Simulation summary

At the HSE06 hybrid DFT level, the (110) surface of Sc5Rh4Sn (P4/mmm) (4.4 Å film) (remark: doubtful: it includes the strain energy of another functional's geometry) shows a surface energy σ of 1.47 J m⁻².
According to HSE06 hybrid DFT, the (100) face of BaAg3In (I4mm, no. 107) (film thickness 5.0 Å) (remark: doubtful: it includes the strain energy of another functional's geometry) has a surface energy σ of 0.58 J m⁻².
At the optPBE-vdW level, the (001) face of foordite (SnNb2O6) (film thickness 8.3 Å) (remark: doubtful: it includes the strain energy of another functional's geometry) shows a surface energy σ of 0.80 J m⁻².
According to MACE-MPA-0 (machine-learned potential), the (11-20) surface of CoNi3Cu4 (R3m) (4.9 Å film) has a surface energy σ of 1.97 J m⁻².
According to DFT (PBEsol), the (110) face of IrRhZnGa (F-43m, no. 216) (film thickness 6.3 Å) has a surface energy σ of 2.02 J m⁻².
At the r2SCAN meta-GGA level, the (001) face of Cr2Hf2C3 (C2/m, no. 12) (film thickness 14.5 Å) (remark: doubtful) shows a surface energy σ of 1.74 J m⁻².
According to HSE06 hybrid DFT, the (100) surface of PtNi3Al4 (I4/mmm) (6.2 Å film) (remark: doubtful: it includes the strain energy of another functional's geometry) has a surface energy σ of 1.58 J m⁻².
According to DFT (PBEsol), the (10-10) face of Sr2RhGa6 (P-3m1, no. 164) (film thickness 15.6 Å) has a surface energy σ of 0.66 J m⁻².
At the HSE06 hybrid DFT level, the (11-20) surface of LaNiCu2 (R3m) (4.1 Å film) (remark: doubtful: it includes the strain energy of another functional's geometry) shows a surface energy σ of 1.18 J m⁻².
According to r²SCAN+SOC, the (100) face of YAu2Ga2 (I4/mmm, no. 139) (film thickness 4.0 Å) has a surface energy σ of 1.17 J m⁻².
At the r2SCAN meta-GGA level, the (100) face of K3InBr4 (I4/mmm, no. 139) (film thickness 16.3 Å) shows a surface energy σ of 0.11 J m⁻².
At the TM level, the (010) face of NiSn2 (Pnma, no. 62) (film thickness 8.0 Å) (remark: doubtful: it includes the strain energy of another functional's geometry) shows a surface energy σ of 1.16 J m⁻².
At the BLYP level, the (010) face of Sr2Sc2O5 (C2/m, no. 12) (film thickness 6.2 Å) (remark: doubtful: it includes the strain energy of another functional's geometry) shows a surface energy σ of 0.92 J m⁻².
According to HSE03, the (110) face of PdTl2F6 (Fm-3m, no. 225) (film thickness 12.1 Å) (remark: doubtful: it includes the strain energy of another functional's geometry) has a surface energy σ of 0.10 J m⁻².
At the DFT (PBEsol) level, the (010) face of Ga2Al3AsSb4 (Cm, no. 8) (film thickness 4.3 Å) shows a surface energy σ of 0.52 J m⁻².
At the PET-OMat-S (machine-learned potential) level, the (110) surface of TiRu2Pt2Al3 (P4mm) (10.9 Å film) shows a surface energy σ of 1.62 J m⁻².
According to DFT (PBEsol), the (010) surface of ScAu8Ga2 (P-1) (9.8 Å film) has a surface energy σ of 1.06 J m⁻².
At the PET-MAD-S 1.6 (machine-learned potential) level, the (001) face of Sr3Pt4Ge2 (C2/m, no. 12) (film thickness 8.5 Å) shows a surface energy σ of 0.74 J m⁻².
At the SOGGA level, the (100) face of HfTa2N (P4/nmm, no. 129) (film thickness 9.8 Å) (remark: doubtful: it includes the strain energy of another functional's geometry) shows a surface energy σ of 2.83 J m⁻².
At the HSE06 hybrid DFT level, the (110) face of La3ScZn4 (P4/mmm, no. 123) (film thickness 9.8 Å) (remark: doubtful: it includes the strain energy of another functional's geometry) shows a surface energy σ of 0.84 J m⁻².
At the HSE06 hybrid DFT level, the (100) face of CaRuNiGa2 (I-4m2, no. 119) (film thickness 6.2 Å) (remark: doubtful: it includes the strain energy of another functional's geometry) shows a surface energy σ of 1.54 J m⁻².
At the HSE06 hybrid DFT level, the (001) face of Y2Ta2C3 (C2/m, no. 12) (film thickness 10.9 Å) (remark: doubtful: it includes the strain energy of another functional's geometry) shows a surface energy σ of 1.94 J m⁻².
At the r²SCAN+D3(BJ) level, the (100) face of NaLiSeO4 (I-4, no. 82) (film thickness 13.2 Å) (remark: doubtful: it includes the strain energy of another functional's geometry) shows a surface energy σ of 0.45 J m⁻².
According to r2SCAN meta-GGA, the (110) face of CaLaS2 (P4/mmm, no. 123) (film thickness 14.3 Å) has a surface energy σ of 0.61 J m⁻².